Crystal; Symmetry; Case; Theory; Remark; Result
Sc2GeSe; P3m1; on the lattice of Sc2GeTe; OFR2; -; density of states within about 0.2 eV of the Fermi level 0.540 states/eV per atom
tetragonal NbIr2Co; P4/mmm; -; PBEsol; -; "density of states within about 0.2 eV of the Fermi level 0.522 states/eV per atom; mean Fermi velocity 4.814 10⁵ m/s; shear modulus (Hill average) 188.1 GPa; Young's modulus (Hill average) 470.5 GPa; elastic constant C11 510.9 GPa; elastic constant C12 205.2 GPa"
rhombohedral TiInF6; R-3; -; mBEEF; -; "density of states within about 0.2 eV of the Fermi level 0.611 states/eV per atom; spin polarisation near the Fermi level 100 %; largest spin moment on one atom 0.932 μB"
monoclinic Hf2ZrTiN4; C2/m; uniaxial strain ∥ [100]: -2%; LDA; -; density of states within about 0.2 eV of the Fermi level 0.366 states/eV per atom
monoclinic Pd3Si4; C2/m; +3% equibiaxial strain in (100); PBEsol; doubtful: the average over energy may be far from the value at the Fermi level itself, and can even change the other way; density of states within about 0.2 eV of the Fermi level 0.372 states/eV per atom
orthorhombic WCrNi; Imma; +1% equibiaxial strain in (010); PBEsol; -; "density of states within about 0.2 eV of the Fermi level 1.139 states/eV per atom; energy relative to the unstrained cell 3.279 meV/atom; mean in-plane stress, positive in tension 4.301 GPa"
tetragonal Sc2HfAs3; I4/mmm; -; HSE06; -; density of states within about 0.2 eV of the Fermi level 0.219 states/eV per atom
Lu5IrIn4; P4/mmm; on the lattice of Sc5IrIn4; MS0; -; density of states within about 0.2 eV of the Fermi level 0.676 states/eV per atom
trigonal WPbS2Se2; P3m1; lattice fixed to that of WSnS2Se2; r2SCAN+rVV10; -; density of states within about 0.2 eV of the Fermi level 0.302 states/eV per atom
hexagonal Y3Ni2Zn3; P-62m; lattice fixed to that of Y3Ni2Ag3; r2SCAN; -; density of states within about 0.2 eV of the Fermi level 0.622 states/eV per atom
tetragonal TaMnAl2; P4/mmm; -; HSEsol; doubtful: it relaxed to a cell whose proportions differ from the given one's by over 8%; "density of states within about 0.2 eV of the Fermi level 0.346 states/eV per atom; spin polarisation near the Fermi level -35.40 %; shear modulus (Hill average) 76.48 GPa; Young's modulus (Hill average) 188.7 GPa; elastic constant C11 296.5 GPa; elastic constant C12 12.90 GPa"
ScZrFeGe2; C2/m; -; TM; -; density of states within about 0.2 eV of the Fermi level 0.694 states/eV per atom